formula	system	method	remark	result
zircon (ZrSiO4)	F_O–H_i pair, charge +1, spin 1/2, about C1 symmetry, nucleus: Zr with 7 O at 2.12 to 2.49 Å and 1 F at 2.35 Å, with the most spin	DD-PBE0 on HSE06 geometries	this charge is never the stable one	Voronoi atomic spin population ρ 0.731 electrons
polar orthorhombic (Pca21) Hf0.5Zr0.5O2 with Er on 6.25% of the cation sites and compensating vacancies on 1.56% of the O sites	epitaxially strained to the (111) plane of the polar phase at +2% biaxial strain, in its own lowest-energy orientation, single Hf15Zr15Er2O63 SQS	r2SCAN+rVV10	-	volume/cation 34.58 Å^3; average in-plane stress (positive = tensile, negative = compressive) 6.4 GPa
outward diffusion of O at the Co/Si-terminated CoSi2(110) surface	the most weakly bound atom of an adsorbed layer of 9.9 O atoms/nm² (8 per cell), with the others left on the surface, from its most stable site 2.15 to 4.3 Å deep to that up to 2.15 Å deep	r2SCAN+rVV10 + harmonic transition-state theory on rescaled rev-vdW-DF2 geometries and vibrations	not checked against measurements	common logarithm of the first-order rate constant (s⁻¹) at 200 °C 6.1; common logarithm of the first-order rate constant (s⁻¹) at 300 °C 7.3; common logarithm of the first-order rate constant (s⁻¹) at 400 °C 8.2
regular As-As bond with added H and OH near the interface of Al2O3 on As-terminated In0.5Ga0.5As(001)	1.2 Å into the In0.5Ga0.5As from its upper (001) interface with Al2O3, arsenic-terminated (interface 1)	HISS	one site in one model; a lower structure may be missing; includes a wider rearrangement of the stack; not checked against measurements	passivation ΔE referenced to molecular H2 and O2, midgap Fermi level of In0.5Ga0.5As, negative if exothermic -4.22 eV; passivation reaction energy (negative if exothermic) from H2O (Fermi level at mid-gap of In0.5Ga0.5As) -1.47 eV
aqueous [Ti(H3SiO4)(H2O)5]²⁺	octahedral, doublet, ligand bound by 1 O, protonated at O ×3; ligand, in any protonation state: silicate	B3LYP-D4/C-PCM with no outer waters	-	Ti–O bond distance to the ligand 1.848 Å; d_min(Ti–OH2) 2.091 Å; longest Ti–OH2 bond length 2.161 Å
aminated monoclinic HfO2(001), with 3.8 bridging NH2 and 3.8 bridging OH per nm²	F atom (bonded to 2 Hf of the surface) of reacted MoF6 (split into F5Mo (on O) and F (on Hf)), coverage 0.95 per nm²	r2SCAN ΔSCF on r2SCAN+rVV10 geometries	its lab check passed, but had no case like this; the surface is metastable, as it has a lower form; other products may be lower	F 1s binding energy (referenced to the vacuum level of the adsorbate-free surface, calibrated to one measured line) 689.51 eV
(Zn, Ti)-codoped w-AlN with Zn on 8.33% and Ti on 8.33% of cation sites	(0001) film, εxx = εyy = +2%, single SQS cell (Al40Zn4Ti4N48), lowest unconstrained switching pathway found, 48 f.u. switched	PBEsol	not checked against measurements	ferroelectric switching barrier 69.9 meV per formula unit
cubic Sc2O3	Mg_Sc–H_i pair, charge state 0, at the Sc site coordinated by 6 O at 2.08–2.16 Å	r2SCAN	-	mean Bader charge per atom for 2 O atoms lying 3.5 Å from the defect center -1.38 e; mean Bader charge per atom for 2 Sc atoms lying 3.9 Å from the defect center 2.08 e; Bader atomic charge at a single O site (distance to defect centre: 3.9 Å) -1.39 e
a Si dangling bond (backed by two O and one Si) with Al in place of the Si near the interface of SiO2 on Si(001) (model 2)	0.9 Å into the amorphous SiO2 from interface 1	HSE06	one site in one model; shallow levels aren't counted; the defect moves or rebonds away from this site; the carrier is trapped on other atoms nearby	preferred charge state for a Fermi level at the Si valence-band edge 0.00 e; q(EF = EC), Si -1 e
Pd_4 cluster on monolayer MoSe2	unreacted adsorbed state	HSE06+D3(BJ)//r2SCAN+rVV10	the same calculation in r2SCAN+rVV10 missed its lab check	energy of the non-flat (heaped or upright) geometry referenced to the flat-lying geometry 0.17 eV
gaseous BMe2(PH3)	name: dimethyl(phosphine)boron	G0W0@ωB97X-D3(BJ)//ωB97X-D3(BJ)	not checked against measurements	BE of occupied level 1 (levels counted from the highest, degeneracies grouped) 6.2 eV; BE of occupied level 2 (levels counted from the highest, degeneracies grouped) 11.0 eV; BE of occupied level 3 (levels counted from the highest, degeneracies grouped) 11.0 eV; BE of occupied level 4 (levels counted from the highest, degeneracies grouped) 11.2 eV; BE of occupied level 5 (levels counted from the highest, degeneracies grouped) 13.1 eV; BE of occupied level 6 (levels counted from the highest, degeneracies grouped) 13.6 eV
hydroxylated monoclinic ZrO2(001), with 7.5 bridging OH per nm²	band of the symmetric Zr-O stretch of OH bonded to Hf and two Zr (one mode per cell) at the reacting site after the step O-H* + HfCl4 → O-HfCl3* + HCl, 1.1 nm² cell	r2SCAN+rVV10	the product may have lower forms; less sure, as it couples to atoms that were held	proportion of the band due to the named motion 65 %